Q: What does rev-vdW-DF2 give for H loss from adsorbed CH3OH to give CH3O* and H* on Mo(321) after preadsorption of 2.4 C5H5 per nm² (1.67 nm² of surface per periodic cell) (remark: this method missed its lab check on clean surfaces' barriers; the layer has a lower arrangement that the search missed; any barrier to entering the layer is left out)?
A: The apparent activation energy relative to the gas-phase reactant is -0.39 eV.

Q: What does r²SCAN give for Pca2₁ HfO2 with 6.25% Sn on the cation sites (ε = 0% (biaxial), (111) film, Hf30Sn2O64 SQS supercell, uniform P reversal, oxygen moving across the cation planes via a Pbcm structure) (remark: the same calculation in r2SCAN+rVV10 missed its lab check; real films switch at far lower fields)?
A: The Ec (intrinsic, max. path slope, forward) is 17.9 MV/cm and the Ec,int from the path's maximum slope, backward direction is 18.2 MV/cm.

Q: What does LAK on r2SCAN geometries give for a Ga atom (neighbours O at 1.83, 1.86, 1.86 and 1.87 Å; nearest metal Ga at 2.91 Å; 2.4 Å from the defect) at interstitial H (charge +1; as a hydroxyl; nearest metals Ga at 2.4 Å, Zn at 2.4 Å, Ga at 2.7 Å, Ga at 2.7 Å and Zn at 2.9 Å) in a-Ga-Zn-O (cation ratio Ga:Zn = 1:1) (remark: such values missed their lab check; a learned potential made the glass; includes a lasting rearrangement of the glass)?
A: The nuclear quadrupole coupling constant C_Q of ⁷¹Ga is -15.1 MHz and the EFG asymmetry parameter η is 0.82.

Q: What does rev-vdW-DF2 give for the band of the symmetric Zn-F stretch of F bonded to two Zn (4 modes per cell) on fluorinated wurtzite ZnO(10-10), with 11.9 F per nm² (cell covering 1.3 square nanometres)?
A: The mean bond distance of the stretching bonds is 1.955 angstrom.

Q: What does PBEsol on r2SCAN+rVV10 geometries give for a short-circuited TaC(111)/HfO2(001)/TaC(111) capacitor with a polar Pca2_1 film and C-terminated electrodes (8 cation planes thick, rock-salt TaC strained to fit the film, single domain, polarization counted from cubic fluorite) (remark: the same calculation in HSE06 missed its lab check; an electrode reconstructed; an interface reacted)?
A: The Schottky barrier for electrons ΦBn (P toward the contact) is 3.11 eV and the hole SBH at the interface on the head side of the polarization vector is 1.40 eV.

Task: estimate the PBEsol result for the band of the C-H stretch of CH2 bonded to C and Ga (mixed with the C-H stretch of CH3 bonded to C; the higher in wavenumber of 2 such; one mode per cell) at the reacting site after the step O-H* + GaEt3 → O-GaEt2* + C2H6 on hydroxylated monoclinic HfO2(-111), with 2.3 terminal OH and 2.3 bridging OH per nm² (1.3 nm² cell) (remark: not checked against measurements; the product may have lower forms; rough, from few k-points).
Answer: integrated IR absorption intensity per cell, summed over both in-plane polarisations 15 km/mol

Q: What does r²SCAN give for Si dangling bond with two Si and one O back bonds near the Si(001)/HfO2 interface (0.4 Å into the Si from interface 1, the upper (001) face of Si against HfO2, total charge 0, reaction: Si• + HCl → Si-Cl + H) (remark: one path at one site in one model; not checked against measurements)?
A: The ΔE of reaction, isolated reactants to isolated products is 0.63 eV.

Q: What does PBE0-D3(BJ)/SMD//B3LYP-D4 give for SiH2(GeH3)-GeH3 + NH4⁺/F⁻ (aqueous Si–Ge cleavage, SiGe cluster model) (3 extra explicit H2O, [preassociated etchant] = 1 M, associative mechanism) (remark: this method missed its lab check; ωB97M-V's barriers for Ge and SiGe are far above those from measured etch rates)?
A: The overall free-energy barrier ΔG‡ (25 °C, largest climb from the reactants or any earlier minimum) is 95.9 kJ/mol and the log10 of the Eyring rate constant per bond (s⁻¹) at 25 °C and 1 M preassociated etchant is -4.0.

Task: estimate the harmonic transition-state theory on r2SCAN+rVV10//rev-vdW-DF2 result for (CH3)2NNH2* → CH3N(CH2)NH2* + H* on Ru(0001) precovered with 1.3 dmbd nm⁻² (1.59 nm² cell, dmbd: 2,3-dimethylbutadiene) (remark: the same calculation in rev-vdW-DF2 missed its lab check on clean surfaces' barriers; any barrier to entering the layer is left out; may be too fast, as any rise to the separated fragments isn't counted).
Answer: decadic logarithm of the reactive sticking coefficient at 300 °C in the absence of blocking by the layer 0.0

Q: What does r2SCAN molecular dynamics give for one impact of a neutral 25 eV Kr atom on (100)-oriented Si slab with a 2×1 reconstruction and every dimer atom singly terminated by H (0° incidence (along the normal), aimed 0.1 Å from the top Si atom, passing an H 1.4 Å above the top at 0.58 Å and an Si at the top at 0.10 Å, slab temperature 0 K, depths from the uppermost host atom, positive into the slab) (remark: one trajectory, not a mean)?
A: The projectile kinetic energy Ek at time 48.9 fs is 9.22 eV, the projectile kinetic energy Ek at time 66.6 fs is 3.63 eV, the projectile kinetic energy Ek at time 148 fs is 1.14 eV, the projectile kinetic energy Ek at time 268.8 fs is 1.59 eV, the projectile kinetic energy Ek at time 322.9 fs is 2.65 eV and the projectile kinetic energy Ek at time 395.4 fs is 2.89 eV.

Task: estimate the DD-PBE0 on HSE06 geometries result for a Mg atom occupying a Ti lattice site adjacent to a F atom occupying an O lattice site in anatase TiO2 (space group I41/amd, No. 141) (charge 0, spin 1/2, about C2v symmetry, nucleus: Mg with 5 O at 2.03 to 2.17 Å and 1 F at 2.08 Å, part of the defect, 2.17 Å from the atom with the most spin) (remark: this charge is never the stable one).
Answer: ²⁵Mg quadrupolar coupling constant CQ 6.61 MHz and integrated spin magnetization in the atom's Voronoi volume -0.001 electrons

Task: estimate the r2SCAN on r2SCAN+rVV10 geometries result for a Si atom (in H5O3Si2; bonded to 3 H and Si) of the adsorbed product of the step O-SiH2(SiH3)* + O3 → O-SiH(SiH3)(OOOH)* (earlier: Si3H8 binds at O-H and loses SiH3 as SiH4) on (101)-oriented α-cristobalite SiO2 with a single-silanol surface concentration of 4.9 × 10¹⁴ cm⁻² (0.61 nm⁻² coverage) (remark: the product may have lower forms).
Answer: ground-state Bader charge of Si 2.10 e, Bader charge of Si with the core hole (hole charge included) 0.82 e and increase in the adsorbate's Bader electron population with the core hole (an overestimate of the charge transfer) 0.09

Q: What does r2SCAN+rVV10 give for the ligand transfer F* + B(CH3)3 → CH3* + BF(CH3)2, which hands CH3 to a top Zr atom (originally bonded to 5 F and 3 O) on F-terminated m-ZrO2(-111) (18.0 F nm⁻²) (simulation cell with a 1.33 nm² cross-section parallel to the surface) (remark: this method missed its lab check on barriers; the starting site has a lower form; the surface is metastable, as it has a lower form)?
A: The activation barrier relative to the adsorbed state is 1.25 eV, the transition state energy with respect to the separated reactants is 0.85 eV, the transition-state energy relative to the adsorbed products is 0.33 eV and the maximum energy climb along the path through desorption, from any state to a later one is 1.25 eV.

Task: estimate the r2SCAN+rVV10 result for wurtzite-structure AlN with 8.33% of its cation sites occupied by Y (ε = 0% (biaxial), (0001) film, Al44Y4N48 SQS supercell, collective wurtzite-to-wurtzite inversion via the layered-hexagonal geometry) (remark: not checked against measurements).
Answer: polarization switching barrier 408.0 meV per formula unit and energy of the polarization-reversed state with respect to the starting state, for a fixed dopant arrangement 0.6 meV per formula unit

Q: What does PBEsol with a finer k-mesh on r2SCAN+rVV10 geometries give for WZ Al0.67Sc0.33N(0001) between (0001)-oriented ruthenium plates with no voltage across them (8 cation planes thick, ordered alloy with zigzag chains of the rarer cation, hcp Ru strained to fit the film, abrupt single-domain model, with 2/3 N added for each outermost cation at its top interface, polarized toward the top interface) (remark: not checked against measurements; includes any change in the interface's reconstruction)?
A: The formation energy with respect to the stoichiometric interface and N2 at 0 K, without corrections is -1.13 eV per N added.

Task: estimate the DLPNO-CCSD(T)/CBS//B3LYP-D4 plus ωB97M-V/SMD solvation result for the aqueous cleavage of the Si-C bond of SiF3-CH2Cl (a cluster model of a low-k film, as made or after a plasma) by HF (3 additional explicit water molecules, 1 M etchant, associative mechanism) (remark: this method missed its lab check).
Answer: overall free-energy barrier ΔG‡ (25 °C, largest climb from the reactants or any earlier minimum) 139.9 kJ/mol and log10(k_Eyring/s⁻¹) per bond at 25 °C with 1 mol/L etchant -11.7